Simulation summary

We ran HSE06 on r2SCAN geometries on an In atom (bonded to 5 O and 1 H; to 6 O without the defect; 2.20 Å from the defect) at an O vacancy holding two H (charge 0; as two H on metals; the missing O was bonded to 2 In and 2 Ga; nearest metals Ga at 2.0 Å, Ga at 2.0 Å, In at 2.6 Å, In at 2.6 Å and Ga at 3.5 Å) in In-Ga-O in the amorphous phase (In:Ga at. ratio 2:1) (remark: such values missed their lab check, which had only other elements; a learned potential made the glass) and found that its C_Q(¹¹⁵In) is -247 MHz.
We ran HSE06 on r2SCAN geometries on an In atom (bonded to 6 O at 2.10 to 2.61 Å) in amorphous 2:3:1 indium-gallium-zinc oxide (defect-free, quenched sample 7) (remark: such values missed their lab check, which had only other elements; a learned potential made the glass) and found that its C_Q(¹¹⁵In) is 164 MHz.
We ran LAK on r2SCAN geometries on an In atom (bonded to 6 O; 3.60 Å from the defect) at interstitial H (charge +1; as a hydroxyl; nearest metals In at 2.6 Å, In at 2.6 Å, In at 2.6 Å, In at 2.8 Å and In at 3.2 Å) in In-Ga-O in the amorphous phase (In:Ga at. ratio 3:1) (remark: such values missed their lab check, which had only other elements; a learned potential made the glass; includes a lasting rearrangement of the glass) and found that its C_Q(¹¹⁵In) is 237 MHz.
We ran LAK on r2SCAN geometries on an In atom (bonded to 5 O; 3.47 Å from the defect) at an O vacancy (charge +2; the missing O was bonded to 2 In and 1 Zn; nearest metals Zn at 1.7 Å, In at 2.5 Å, In at 2.6 Å, In at 3.4 Å and In at 3.5 Å) in amorphous 10:1:1 indium-gallium-zinc oxide (remark: such values missed their lab check, which had only other elements; a learned potential made the glass; the sign means little, as η is near 1) and found that its C_Q(¹¹⁵In) is 101 MHz.
When an In atom (bonded to 6 O at 2.11 to 2.34 Å) in amorphous 5:1:6 indium-gallium-zinc oxide (defect-free, quenched sample 6) is calculated with HSE06 on r2SCAN geometries (remark: such values missed their lab check, which had only other elements; a learned potential made the glass), the C_Q(¹¹⁵In) is -125 MHz.
We ran LAK on r2SCAN geometries on an In atom (bonded to 6 O; 3.71 Å from the defect) at an O vacancy (charge 0; the missing O was bonded to 2 In and 2 Zn; nearest metals In at 1.7 Å, In at 2.0 Å, Zn at 2.1 Å, Zn at 2.5 Å and In at 3.6 Å) in In-Zn-O in the amorphous phase (In:Zn at. ratio 1:1) (remark: such values missed their lab check, which had only other elements; a learned potential made the glass) and found that its C_Q(¹¹⁵In) is -114 MHz.
We ran LAK on r2SCAN geometries on an In atom (bonded to 5 O; 3.88 Å from the defect) at an O vacancy (charge 0; the missing O was bonded to 4 In; nearest metals In at 1.7 Å, In at 2.1 Å, In at 2.1 Å, In at 2.3 Å and Ga at 3.3 Å) in amorphous 3:2:1 indium-gallium-zinc oxide (remark: such values missed their lab check, which had only other elements; a learned potential made the glass) and found that its C_Q(¹¹⁵In) is 260 MHz.
We ran r²SCAN on an In atom (bonded to 6 O; 3.50 Å from the defect) at an O vacancy holding two H (charge +2; as one H on metal and a hydroxyl; the missing O was bonded to 1 In and 2 Zn; nearest metals Zn at 1.7 Å, In at 2.1 Å, Zn at 2.5 Å, In at 3.4 Å and In at 3.5 Å) in In-Zn-O in the amorphous phase (In:Zn at. ratio 2:1) (remark: such values missed their lab check, which had only other elements; a learned potential made the glass) and found that its C_Q(¹¹⁵In) is -136 MHz and its ηQ is 0.44.
When an In atom (bonded to 6 O; 3.79 Å from the defect) at an O vacancy holding one H (charge -1; as H on metal; the missing O was bonded to 3 Ga; nearest metals Ga at 1.7 Å, Ga at 2.0 Å, Ga at 2.2 Å, Ga at 3.0 Å and Zn at 3.3 Å) in InGaZnO4 quenched into the amorphous state at 3 K ps⁻¹ is calculated with r²SCAN (remark: such values missed their lab check, which had only other elements; a learned potential made the glass; metals trap two of the electrons, and in HSE06 such forms are almost never as stable as charge +1), the C_Q(¹¹⁵In) is 211 MHz and the ηQ is 0.34.
When an In atom (bonded to 6 O at 2.09 to 2.49 Å) in In-Zn-O in the amorphous phase (In:Zn at. ratio 5:1) (defect-free, quenched sample 5) is calculated with HSE06 on r2SCAN geometries (remark: such values missed their lab check, which had only other elements; a learned potential made the glass), the C_Q(¹¹⁵In) is -193 MHz.
We ran LAK on r2SCAN geometries on an In atom (bonded to 6 O; 3.59 Å from the defect) at an O vacancy (charge +2; the missing O was bonded to 4 Zn; nearest metals Zn at 2.2 Å, Zn at 2.2 Å, Zn at 2.3 Å, Zn at 2.6 Å and In at 2.9 Å) in In-Zn-O in the amorphous phase (In:Zn at. ratio 1:5) (remark: such values missed their lab check, which had only other elements; a learned potential made the glass) and found that its C_Q(¹¹⁵In) is -111 MHz.
When an In atom (bonded to 5 O and 1 H; to 5 O without the defect; 2.20 Å from the defect) at interstitial H (charge -1; as H on metal; nearest metals In at 1.9 Å, In at 2.2 Å, Ga at 2.8 Å, Zn at 2.9 Å and In at 2.9 Å) in amorphous In-Ga-Zn oxide (In:Ga:Zn = 3:1:1) is calculated with r²SCAN (remark: such values missed their lab check, which had only other elements; a learned potential made the glass; usually not the lowest form at this charge), the C_Q(¹¹⁵In) is -252 MHz and the ηQ is 0.71.
We ran LAK on r2SCAN geometries on an In atom (neighbours O at 2.11, 2.14, 2.18, 2.18, 2.43 and 2.58 Å; nearest metal Zn at 3.20 Å; 2.19 Å from the defect) at an O vacancy (charge +2; the missing O was bonded to 3 In and 1 Zn; nearest metals In at 2.2 Å, Zn at 2.4 Å, In at 2.4 Å, In at 2.5 Å and Zn at 2.8 Å) in amorphous 2:1:3 indium-gallium-zinc oxide (remark: such values missed their lab check, which had only other elements; a learned potential made the glass) and found that its C_Q(¹¹⁵In) is 118 MHz and its ηQ is 0.53.
When an In atom (bonded to 5 O at 2.03 to 2.33 Å) in amorphous 5:1:3 indium-gallium-zinc oxide (defect-free, quenched sample 5) is calculated with HSE06 on r2SCAN geometries (remark: such values missed their lab check, which had only other elements; a learned potential made the glass), the C_Q(¹¹⁵In) is 258 MHz.
We ran HSE06 on r2SCAN geometries on an In atom (with a share of the trapped electrons; neighbours O at 2.15, 2.20, 2.25 and 2.29 Å; nearest metal In at 2.90 Å; 2.04 Å from the defect) at an O vacancy holding one H (charge -1; as H on metal; the missing O was bonded to 4 In; nearest metals In at 1.6 Å, In at 2.0 Å, In at 2.3 Å, In at 2.7 Å and In at 3.8 Å) in amorphous In-Ga-Zn oxide (In:Ga:Zn = 4:1:1) (remark: such values missed their lab check, which had only other elements; a learned potential made the glass; it may ionize in a larger cell; metals trap two of the electrons, and in HSE06 such forms are almost never as stable as charge +1; the sign means little, as η is near 1) and found that its C_Q(¹¹⁵In) is 316 MHz and its ηQ is 0.92.
We ran HSE06 on r2SCAN geometries on an In atom (bonded to 5 O at 2.05 to 2.21 Å) in amorphous In-Ga oxide (In:Ga = 1:1) (defect-free, quenched sample 5) (remark: such values missed their lab check, which had only other elements; a learned potential made the glass) and found that its C_Q(¹¹⁵In) is 294 MHz.
We ran HSE06 on r2SCAN geometries on an In atom (bonded to 5 O; 3.99 Å from the defect) at interstitial H (charge -1; as a hydroxyl; nearest metals Ga at 2.4 Å, Ga at 2.5 Å, Ga at 2.5 Å, In at 2.9 Å and Ga at 3.2 Å) in amorphous In-Ga oxide (In:Ga = 1:2) (remark: such values missed their lab check, which had only other elements; a learned potential made the glass; metals trap two of the electrons, and in HSE06 such forms are almost never as stable as charge +1) and found that its C_Q(¹¹⁵In) is -347 MHz.
When an In atom (bonded to 6 O; to 5 O without the defect; 3.75 Å from the defect) at interstitial H (charge -1; as H on metal; nearest metals Zn at 1.7 Å, Zn at 1.7 Å, In at 3.2 Å, In at 3.2 Å and Zn at 3.5 Å) in amorphous 2:1:2 indium-gallium-zinc oxide is calculated with HSE06 on r2SCAN geometries (remark: such values missed their lab check, which had only other elements; a learned potential made the glass; usually not the lowest form at this charge), the C_Q(¹¹⁵In) is -251 MHz.
We ran r²SCAN on an In atom (bonded to 4 O; to 5 O without the defect; 3.83 Å from the defect) at an O vacancy holding one H (charge +1; as H on metal; the missing O was bonded to 3 Ga; nearest metals Ga at 1.9 Å, Ga at 2.1 Å, Ga at 2.4 Å, Ga at 3.4 Å and Ga at 3.6 Å) in In-Ga-O in the amorphous phase (In:Ga at. ratio 1:5) (remark: such values missed their lab check, which had only other elements; a learned potential made the glass; includes a lasting rearrangement of the glass; the sign means little, as η is near 1) and found that its C_Q(¹¹⁵In) is 333 MHz and its ηQ is 1.
When an In atom (bonded to 6 O; 3.53 Å from the defect) at an O vacancy (charge +2; the missing O was bonded to 3 In and 1 Ga; nearest metals In at 2.4 Å, In at 2.5 Å, In at 2.5 Å, Ga at 2.5 Å and Ga at 3.2 Å) in amorphous 1:4:1 indium-gallium-zinc oxide is calculated with LAK on r2SCAN geometries (remark: such values missed their lab check, which had only other elements; a learned potential made the glass; includes a lasting rearrangement of the glass; the sign means little, as η is near 1), the C_Q(¹¹⁵In) is 203 MHz.